First-principles data

Q: What does r2SCAN+rVV10 give for a shorted capacitor of wurtzite AlN (0001) between Zr(0001) electrodes (8 cation planes thick, hcp Zr strained to fit the film, single domain, planes counted from the interface that the polarization points away from) (remark: not checked against measurements; an electrode reconstructed; an interface reacted)?
A: The cation–anion polar displacement along the film normal in cation plane 1 is 3.61 Å, the cation–anion polar displacement along the film normal in cation plane 2 is 0.59 Å, the cation–anion polar displacement along the film normal in cation plane 3 is 0.59 Å, the cation–anion polar displacement along the film normal in cation plane 4 is 0.59 Å, the cation–anion polar displacement along the film normal in cation plane 5 is 0.59 Å and the cation–anion polar displacement along the film normal in cation plane 6 is 0.59 Å.

Task: estimate the r2SCAN+rVV10 result for the Pt(111)/w-Al0.67Sc0.33N(0001)/Pt(111) capacitor in short circuit (12 cation planes thick, ordered alloy with zigzag chains of the rarer cation, fcc Pt strained to fit the film, abrupt single-domain model, planes counted from the interface that the polarization points away from) (remark: not checked against measurements).
Answer: cation–anion polar displacement along the film normal in cation plane 1 0.44 Å, cation–anion polar displacement along the film normal in cation plane 2 0.52 Å, cation–anion polar displacement along the film normal in cation plane 3 0.51 Å, cation–anion polar displacement along the film normal in cation plane 4 0.51 Å, cation–anion polar displacement along the film normal in cation plane 5 0.51 Å and cation–anion polar displacement along the film normal in cation plane 6 0.51 Å

Task: estimate the r2SCAN+rVV10 result for a short-circuited WN(0001)/AlN(0001)/WN(0001) capacitor with a wurtzite film and W-terminated electrodes (8 cation planes thick, NiAs-type WN strained to fit the film, abrupt single-domain model, planes counted from the interface that the polarization points away from) (remark: not checked against measurements).
Answer: cation–anion polar displacement along the film normal in cation plane 1 0.60 Å, cation–anion polar displacement along the film normal in cation plane 2 0.60 Å, cation–anion polar displacement along the film normal in cation plane 3 0.60 Å, cation–anion polar displacement along the film normal in cation plane 4 0.60 Å, cation–anion polar displacement along the film normal in cation plane 5 0.60 Å and cation–anion polar displacement along the film normal in cation plane 6 0.60 Å

Task: estimate the r2SCAN+rVV10 result for a tetragonal PbTiO3(001) film (space group P4mm) between two short-circuited RuO2-terminated SrRuO3(001) electrodes (17 cation planes thick, ending in PbO, at -2% biaxial strain, cubic perovskite SrRuO3 strained to fit the film, abrupt single-domain model, planes counted from the interface that the polarization points away from) (remark: not checked against measurements).
Answer: cation–anion polar displacement along the film normal in cation plane 1 0.47 Å, cation–anion polar displacement along the film normal in cation plane 2 0.38 Å, cation–anion polar displacement along the film normal in cation plane 3 0.49 Å, cation–anion polar displacement along the film normal in cation plane 4 0.38 Å, cation–anion polar displacement along the film normal in cation plane 5 0.49 Å and cation–anion polar displacement along the film normal in cation plane 6 0.38 Å

Q: What does r2SCAN+rVV10 give for a tetragonal P4mm KNbO3(001) slab between two Rh-terminated RhAl(001) contacts held at the same potential (17 cation planes thick, ending in NbO2, CsCl-type RhAl strained to fit the film, abrupt single-domain model, planes counted from the interface that the polarization points away from) (remark: not checked against measurements; the electrode is strained by up to 5.6%)?
A: The cation–anion polar displacement along the film normal in cation plane 1 is 0.07 Å, the cation–anion polar displacement along the film normal in cation plane 2 is 0.11 Å, the cation–anion polar displacement along the film normal in cation plane 3 is 0.14 Å, the cation–anion polar displacement along the film normal in cation plane 4 is 0.09 Å, the cation–anion polar displacement along the film normal in cation plane 5 is 0.14 Å and the cation–anion polar displacement along the film normal in cation plane 6 is 0.08 Å.

Task: estimate the r2SCAN+rVV10 result for a wurtzite GaN(0001) capacitor with shorted NiAl(110) electrodes (8 cation planes thick, CsCl-type NiAl strained to fit the film, abrupt single-domain model, planes counted from the interface that the polarization points away from) (remark: not checked against measurements).
Answer: cation–anion polar displacement along the film normal in cation plane 1 0.67 Å, cation–anion polar displacement along the film normal in cation plane 2 0.65 Å, cation–anion polar displacement along the film normal in cation plane 3 0.65 Å, cation–anion polar displacement along the film normal in cation plane 4 0.65 Å, cation–anion polar displacement along the film normal in cation plane 5 0.65 Å and cation–anion polar displacement along the film normal in cation plane 6 0.65 Å

Q: What does r2SCAN+rVV10 give for a wurtzite AlN(0001) capacitor with shorted CoAl(110) electrodes (8 cation planes thick, CsCl-type CoAl strained to fit the film, abrupt single-domain model, planes counted from the interface that the polarization points away from) (remark: not checked against measurements)?
A: The cation–anion polar displacement along the film normal in cation plane 1 is 0.59 Å, the cation–anion polar displacement along the film normal in cation plane 2 is 0.59 Å, the cation–anion polar displacement along the film normal in cation plane 3 is 0.60 Å, the cation–anion polar displacement along the film normal in cation plane 4 is 0.60 Å, the cation–anion polar displacement along the film normal in cation plane 5 is 0.60 Å and the cation–anion polar displacement along the film normal in cation plane 6 is 0.60 Å.

Q: What does r2SCAN+rVV10 give for a tetragonal BaTiO3(001) film (space group P4mm) between two short-circuited SrO-terminated SrRuO3(001) electrodes (17 cation planes thick, ending in TiO2, at -3% biaxial strain, cubic perovskite SrRuO3 strained to fit the film, abrupt single-domain model, planes counted from the interface that the polarization points away from) (remark: not checked against measurements)?
A: The cation–anion polar displacement along the film normal in cation plane 1 is 0.17 Å, the cation–anion polar displacement along the film normal in cation plane 2 is 0.19 Å, the cation–anion polar displacement along the film normal in cation plane 3 is 0.19 Å, the cation–anion polar displacement along the film normal in cation plane 4 is 0.18 Å, the cation–anion polar displacement along the film normal in cation plane 5 is 0.19 Å and the cation–anion polar displacement along the film normal in cation plane 6 is 0.17 Å.

Task: estimate the r2SCAN+rVV10 result for a short-circuited Ru(0001)/wurtzite AlN(0001)/Ru(0001) capacitor (6 cation planes thick, hcp Ru strained to fit the film, abrupt single-domain model, planes counted from the interface that the polarization points away from) (remark: not checked against measurements).
Answer: cation–anion polar displacement along the film normal in cation plane 1 0.57 Å, cation–anion polar displacement along the film normal in cation plane 2 0.59 Å, cation–anion polar displacement along the film normal in cation plane 3 0.59 Å, cation–anion polar displacement along the film normal in cation plane 4 0.59 Å, cation–anion polar displacement along the film normal in cation plane 5 0.59 Å and cation–anion polar displacement along the film normal in cation plane 6 0.63 Å

Q: What does r2SCAN+rVV10 give for (0001)-oriented wurtzite GaN between short-circuited nitrogen-terminated HfN(111) electrodes (8 cation planes thick, rock-salt HfN strained to fit the film, abrupt single-domain model, planes counted from the interface that the polarization points away from) (remark: not checked against measurements; an electrode reconstructed)?
A: The cation–anion polar displacement along the film normal in cation plane 1 is 0.66 Å, the cation–anion polar displacement along the film normal in cation plane 2 is 0.64 Å, the cation–anion polar displacement along the film normal in cation plane 3 is 0.64 Å, the cation–anion polar displacement along the film normal in cation plane 4 is 0.64 Å, the cation–anion polar displacement along the film normal in cation plane 5 is 0.64 Å and the cation–anion polar displacement along the film normal in cation plane 6 is 0.64 Å.

Q: What does r2SCAN+rVV10 give for (0001)-oriented wurtzite AlN between short-circuited nitrogen-terminated HfN(111) electrodes (8 cation planes thick, rock-salt HfN strained to fit the film, abrupt single-domain model, planes counted from the interface that the polarization points away from) (remark: not checked against measurements)?
A: The cation–anion polar displacement along the film normal in cation plane 1 is 0.54 Å, the cation–anion polar displacement along the film normal in cation plane 2 is 0.62 Å, the cation–anion polar displacement along the film normal in cation plane 3 is 0.61 Å, the cation–anion polar displacement along the film normal in cation plane 4 is 0.61 Å, the cation–anion polar displacement along the film normal in cation plane 5 is 0.61 Å and the cation–anion polar displacement along the film normal in cation plane 6 is 0.61 Å.

Task: estimate the r2SCAN+rVV10 result for a shorted capacitor of wurtzite AlN (0001) between Ta(110) electrodes (8 cation planes thick, bcc Ta strained to fit the film, abrupt single-domain model, planes counted from the interface that the polarization points away from) (remark: not checked against measurements).
Answer: cation–anion polar displacement along the film normal in cation plane 1 0.59 Å, cation–anion polar displacement along the film normal in cation plane 2 0.60 Å, cation–anion polar displacement along the film normal in cation plane 3 0.60 Å, cation–anion polar displacement along the film normal in cation plane 4 0.60 Å, cation–anion polar displacement along the film normal in cation plane 5 0.60 Å and cation–anion polar displacement along the film normal in cation plane 6 0.60 Å

Q: What does r2SCAN+rVV10 give for tetragonal (P4mm) PbTiO3(001) sandwiched between short-circuited Pd(001) electrodes (16 cation planes thick, ending in TiO2 below and PbO above, fcc Pd strained to fit the film, abrupt single-domain model, polarized away from the top interface, planes counted from the interface that the polarization points away from) (remark: not checked against measurements)?
A: The cation–anion polar displacement along the film normal in cation plane 1 is 0.30 Å, the cation–anion polar displacement along the film normal in cation plane 2 is 0.14 Å, the cation–anion polar displacement along the film normal in cation plane 3 is 0.24 Å, the cation–anion polar displacement along the film normal in cation plane 4 is 0.18 Å, the cation–anion polar displacement along the film normal in cation plane 5 is 0.22 Å and the cation–anion polar displacement along the film normal in cation plane 6 is 0.18 Å.

Task: estimate the r2SCAN+rVV10 result for a shorted capacitor of polar (Pca21) HfO2 (111) between N-ended MoN(0001) electrodes (6 cation planes thick, NiAs-type MoN strained to fit the film, abrupt single-domain model, polarization counted from cubic fluorite, planes counted from the interface that the polarization points away from) (remark: not checked against measurements; the electrode is strained by up to 5.9%; an electrode reconstructed).
Answer: cation–anion polar displacement along the film normal in cation plane 1 0.07 Å, cation–anion polar displacement along the film normal in cation plane 2 0.14 Å, cation–anion polar displacement along the film normal in cation plane 3 0.15 Å, cation–anion polar displacement along the film normal in cation plane 4 0.15 Å, cation–anion polar displacement along the film normal in cation plane 5 0.15 Å and cation–anion polar displacement along the film normal in cation plane 6 0.24 Å

Q: What does r2SCAN+rVV10 give for a shorted capacitor of tetragonal (P4mm) PbZr0.5Ti0.5O3 (001) between Cu(001) electrodes (17 cation planes thick, ending in PbO, ordered alloy, fcc Cu strained to fit the film, single domain, planes counted from the interface that the polarization points away from) (remark: not checked against measurements; an interface reacted)?
A: The cation–anion polar displacement along the film normal in cation plane 1 is 0.90 Å, the cation–anion polar displacement along the film normal in cation plane 2 is 0.38 Å, the cation–anion polar displacement along the film normal in cation plane 3 is 0.47 Å, the cation–anion polar displacement along the film normal in cation plane 4 is 0.35 Å, the cation–anion polar displacement along the film normal in cation plane 5 is 0.48 Å and the cation–anion polar displacement along the film normal in cation plane 6 is 0.36 Å.

Task: estimate the r2SCAN+rVV10 result for a shorted metal-ferroelectric-metal structure of Pca2_1 ZrO2(111) with Mo-terminated MoN(0001) as top and bottom electrodes (6 cation planes thick, NiAs-type MoN strained to fit the film, abrupt single-domain model, polarization counted from cubic fluorite, planes counted from the interface that the polarization points away from) (remark: not checked against measurements; the film became distorted at an interface).
Answer: cation–anion polar displacement along the film normal in cation plane 1 0.16 Å, cation–anion polar displacement along the film normal in cation plane 2 0.16 Å, cation–anion polar displacement along the film normal in cation plane 3 0.15 Å, cation–anion polar displacement along the film normal in cation plane 4 0.15 Å, cation–anion polar displacement along the film normal in cation plane 5 0.15 Å and cation–anion polar displacement along the film normal in cation plane 6 0.10 Å

Q: What does r2SCAN+rVV10 give for a polar o-phase (Pca21) Hf0.5Zr0.5O2 (111) layer between two grounded Si-terminated CoSi2 (111) contacts (6 cation planes thick, ordered alloy, fluorite-type CoSi2 strained to fit the film, abrupt single-domain model, polarization counted from cubic fluorite, planes counted from the interface that the polarization points away from) (remark: not checked against measurements)?
A: The cation–anion polar displacement along the film normal in cation plane 1 is 0.13 Å, the cation–anion polar displacement along the film normal in cation plane 2 is 0.18 Å, the cation–anion polar displacement along the film normal in cation plane 3 is 0.17 Å, the cation–anion polar displacement along the film normal in cation plane 4 is 0.17 Å, the cation–anion polar displacement along the film normal in cation plane 5 is 0.17 Å and the cation–anion polar displacement along the film normal in cation plane 6 is 0.22 Å.

Task: estimate the r2SCAN+rVV10 result for a shorted capacitor of wurtzite AlN (0001) between Ti-ended TiN(111) electrodes (6 cation planes thick, rock-salt TiN strained to fit the film, abrupt single-domain model, planes counted from the interface that the polarization points away from) (remark: not checked against measurements).
Answer: cation–anion polar displacement along the film normal in cation plane 1 0.58 Å, cation–anion polar displacement along the film normal in cation plane 2 0.59 Å, cation–anion polar displacement along the film normal in cation plane 3 0.59 Å, cation–anion polar displacement along the film normal in cation plane 4 0.60 Å, cation–anion polar displacement along the film normal in cation plane 5 0.59 Å and cation–anion polar displacement along the film normal in cation plane 6 0.63 Å

Q: What does r2SCAN+rVV10 give for a shorted capacitor of wurtzite AlN (0001) between WSi2(110) electrodes (8 cation planes thick, tetragonal WSi2 strained to fit the film, abrupt single-domain model, planes counted from the interface that the polarization points away from) (remark: not checked against measurements; an electrode reconstructed)?
A: The cation–anion polar displacement along the film normal in cation plane 1 is 0.57 Å, the cation–anion polar displacement along the film normal in cation plane 2 is 0.59 Å, the cation–anion polar displacement along the film normal in cation plane 3 is 0.59 Å, the cation–anion polar displacement along the film normal in cation plane 4 is 0.59 Å, the cation–anion polar displacement along the film normal in cation plane 5 is 0.59 Å and the cation–anion polar displacement along the film normal in cation plane 6 is 0.59 Å.

Task: estimate the r2SCAN+rVV10 result for a shorted capacitor of wurtzite ZnO (0001) between Ru(0001) electrodes (8 cation planes thick, hcp Ru strained to fit the film, abrupt single-domain model, planes counted from the interface that the polarization points away from) (remark: not checked against measurements).
Answer: cation–anion polar displacement along the film normal in cation plane 1 0.65 Å, cation–anion polar displacement along the film normal in cation plane 2 0.65 Å, cation–anion polar displacement along the film normal in cation plane 3 0.65 Å, cation–anion polar displacement along the film normal in cation plane 4 0.65 Å, cation–anion polar displacement along the film normal in cation plane 5 0.64 Å and cation–anion polar displacement along the film normal in cation plane 6 0.65 Å

Task: estimate the r2SCAN+rVV10 result for (0001)-oriented wurtzite Zn0.67Mg0.33O between short-circuited titanium-terminated TiN(111) electrodes (8 cation planes thick, ordered alloy with zigzag chains of the rarer cation, rock-salt TiN strained to fit the film, single domain, planes counted from the interface that the polarization points away from) (remark: not checked against measurements; the electrode is strained by up to 6.1%; an interface reacted).
Answer: cation–anion polar displacement along the film normal in cation plane 1 1.08 Å, cation–anion polar displacement along the film normal in cation plane 2 0.71 Å, cation–anion polar displacement along the film normal in cation plane 3 0.66 Å, cation–anion polar displacement along the film normal in cation plane 4 0.64 Å, cation–anion polar displacement along the film normal in cation plane 5 0.63 Å and cation–anion polar displacement along the film normal in cation plane 6 0.63 Å

Task: estimate the r2SCAN+rVV10 result for the Al(111)/w-Al0.67Sc0.33N(0001)/Al(111) capacitor in short circuit (8 cation planes thick, ordered alloy with zigzag chains of the rarer cation, fcc Al strained to fit the film, abrupt single-domain model, with 1 N added for each outermost cation at its top interface, polarized away from the top interface, planes counted from the interface that the polarization points away from) (remark: not checked against measurements; an electrode reconstructed).
Answer: cation–anion polar displacement along the film normal in cation plane 1 0.48 Å, cation–anion polar displacement along the film normal in cation plane 2 0.49 Å, cation–anion polar displacement along the film normal in cation plane 3 0.48 Å, cation–anion polar displacement along the film normal in cation plane 4 0.48 Å, cation–anion polar displacement along the film normal in cation plane 5 0.49 Å and cation–anion polar displacement along the film normal in cation plane 6 0.48 Å

Q: What does r2SCAN+rVV10 give for the Pt(111)/w-AlN(0001)/Pt(111) capacitor in short circuit (16 cation planes thick, fcc Pt strained to fit the film, abrupt single-domain model, planes counted from the interface that the polarization points away from) (remark: not checked against measurements; an electrode reconstructed)?
A: The cation–anion polar displacement along the film normal in cation plane 1 is 0.51 Å, the cation–anion polar displacement along the film normal in cation plane 2 is 0.59 Å, the cation–anion polar displacement along the film normal in cation plane 3 is 0.59 Å, the cation–anion polar displacement along the film normal in cation plane 4 is 0.59 Å, the cation–anion polar displacement along the film normal in cation plane 5 is 0.59 Å and the cation–anion polar displacement along the film normal in cation plane 6 is 0.59 Å.

Q: What does r2SCAN+rVV10 give for a shorted capacitor of tetragonal (P4mm) PbTiO3 (001) between Pt(001) electrodes (17 cation planes thick, ending in TiO2, fcc Pt strained to fit the film, abrupt single-domain model, with Hf in place of all the outermost cations at its top interface, polarized away from the top interface, planes counted from the interface that the polarization points away from) (remark: not checked against measurements)?
A: The cation–anion polar displacement along the film normal in cation plane 1 is 0.53 Å, the cation–anion polar displacement along the film normal in cation plane 2 is 0.48 Å, the cation–anion polar displacement along the film normal in cation plane 3 is 0.33 Å, the cation–anion polar displacement along the film normal in cation plane 4 is 0.48 Å, the cation–anion polar displacement along the film normal in cation plane 5 is 0.34 Å and the cation–anion polar displacement along the film normal in cation plane 6 is 0.47 Å.

Task: estimate the r2SCAN+rVV10 result for a shorted capacitor of polar (Pca21) Hf0.5Zr0.5O2 (111) between Ru(0001) electrodes (6 cation planes thick, ordered alloy, hcp Ru strained to fit the film, abrupt single-domain model, polarization counted from cubic fluorite, with 1/4 O removed for each outermost cation at its top interface, polarized away from the top interface, planes counted from the interface that the polarization points away from) (remark: not checked against measurements).
Answer: cation–anion polar displacement along the film normal in cation plane 1 0.07 Å, cation–anion polar displacement along the film normal in cation plane 2 0.18 Å, cation–anion polar displacement along the film normal in cation plane 3 0.19 Å, cation–anion polar displacement along the film normal in cation plane 4 0.19 Å, cation–anion polar displacement along the film normal in cation plane 5 0.18 Å and cation–anion polar displacement along the film normal in cation plane 6 0.24 Å

Q: What does r2SCAN+rVV10 give for a short-circuited WN(0001)/GaN(0001)/WN(0001) capacitor with a wurtzite film and N-terminated electrodes (8 cation planes thick, NiAs-type WN strained to fit the film, abrupt single-domain model, planes counted from the interface that the polarization points away from) (remark: not checked against measurements; an electrode reconstructed)?
A: The cation–anion polar displacement along the film normal in cation plane 1 is 0.65 Å, the cation–anion polar displacement along the film normal in cation plane 2 is 0.63 Å, the cation–anion polar displacement along the film normal in cation plane 3 is 0.64 Å, the cation–anion polar displacement along the film normal in cation plane 4 is 0.64 Å, the cation–anion polar displacement along the film normal in cation plane 5 is 0.64 Å and the cation–anion polar displacement along the film normal in cation plane 6 is 0.64 Å.

Task: estimate the r2SCAN+rVV10 result for ferroelectric orthorhombic (Pca2_1) Hf0.5Zr0.5O2(111) sandwiched between short-circuited Al(111) electrodes (6 cation planes thick, ordered alloy, fcc Al strained to fit the film, abrupt single-domain model, polarization counted from cubic fluorite, planes counted from the interface that the polarization points away from) (remark: not checked against measurements).
Answer: cation–anion polar displacement along the film normal in cation plane 1 0.16 Å, cation–anion polar displacement along the film normal in cation plane 2 0.17 Å, cation–anion polar displacement along the film normal in cation plane 3 0.17 Å, cation–anion polar displacement along the film normal in cation plane 4 0.17 Å, cation–anion polar displacement along the film normal in cation plane 5 0.17 Å and cation–anion polar displacement along the film normal in cation plane 6 0.18 Å

Task: estimate the r2SCAN+rVV10 result for (0001)-oriented wurtzite ZnO between short-circuited silicon-terminated NiSi2(111) electrodes (8 cation planes thick, fluorite-type NiSi2 strained to fit the film, abrupt single-domain model, planes counted from the interface that the polarization points away from) (remark: not checked against measurements).
Answer: cation–anion polar displacement along the film normal in cation plane 1 0.60 Å, cation–anion polar displacement along the film normal in cation plane 2 0.64 Å, cation–anion polar displacement along the film normal in cation plane 3 0.65 Å, cation–anion polar displacement along the film normal in cation plane 4 0.64 Å, cation–anion polar displacement along the film normal in cation plane 5 0.64 Å and cation–anion polar displacement along the film normal in cation plane 6 0.64 Å

Task: estimate the r2SCAN+rVV10 result for (0001)-oriented wurtzite Al0.67Sc0.33N between short-circuited cobalt-terminated CoAl(001) electrodes (8 cation planes thick, ordered alloy with zigzag chains of the rarer cation, CsCl-type CoAl strained to fit the film, abrupt single-domain model, planes counted from the interface that the polarization points away from) (remark: not checked against measurements).
Answer: cation–anion polar displacement along the film normal in cation plane 1 0.43 Å, cation–anion polar displacement along the film normal in cation plane 2 0.46 Å, cation–anion polar displacement along the film normal in cation plane 3 0.46 Å, cation–anion polar displacement along the film normal in cation plane 4 0.46 Å, cation–anion polar displacement along the film normal in cation plane 5 0.46 Å and cation–anion polar displacement along the film normal in cation plane 6 0.46 Å

Task: estimate the r2SCAN+rVV10 result for a tetragonal P4mm PbTiO3(001) slab between two Ni-terminated NiAl(001) contacts held at the same potential (17 cation planes thick, ending in PbO, CsCl-type NiAl strained to fit the film, abrupt single-domain model, planes counted from the interface that the polarization points away from) (remark: not checked against measurements).
Answer: cation–anion polar displacement along the film normal in cation plane 1 0.47 Å, cation–anion polar displacement along the film normal in cation plane 2 0.26 Å, cation–anion polar displacement along the film normal in cation plane 3 0.43 Å, cation–anion polar displacement along the film normal in cation plane 4 0.31 Å, cation–anion polar displacement along the film normal in cation plane 5 0.41 Å and cation–anion polar displacement along the film normal in cation plane 6 0.31 Å

Q: What does r2SCAN+rVV10 give for t-PbTiO3(001) (space group P4mm) between TiN(001) electrodes in short circuit (16 cation planes thick, ending in TiO2 below and PbO above, rock-salt TiN strained to fit the film, abrupt single-domain model, polarized toward the top interface, planes counted from the interface that the polarization points away from) (remark: not checked against measurements; the electrode is strained by up to 8.1%)?
A: The cation–anion polar displacement along the film normal in cation plane 1 is 0.39 Å, the cation–anion polar displacement along the film normal in cation plane 2 is 0.48 Å, the cation–anion polar displacement along the film normal in cation plane 3 is 0.35 Å, the cation–anion polar displacement along the film normal in cation plane 4 is 0.48 Å, the cation–anion polar displacement along the film normal in cation plane 5 is 0.34 Å and the cation–anion polar displacement along the film normal in cation plane 6 is 0.47 Å.

Q: What does r2SCAN+rVV10 give for a shorted metal-ferroelectric-metal structure of Pca2_1 Hf0.5Zr0.5O2(001) with Ti-terminated TiN(111) as top and bottom electrodes (8 cation planes thick, ordered alloy, rock-salt TiN strained to fit the film, abrupt single-domain model, polarization counted from cubic fluorite, with 1 O added for each outermost cation at its top interface, polarized away from the top interface, planes counted from the interface that the polarization points away from) (remark: not checked against measurements; the film became distorted at an interface)?
A: The cation–anion polar displacement along the film normal in cation plane 1 is 0.26 Å, the cation–anion polar displacement along the film normal in cation plane 2 is 0.22 Å, the cation–anion polar displacement along the film normal in cation plane 3 is 0.24 Å, the cation–anion polar displacement along the film normal in cation plane 4 is 0.24 Å, the cation–anion polar displacement along the film normal in cation plane 5 is 0.24 Å and the cation–anion polar displacement along the film normal in cation plane 6 is 0.24 Å.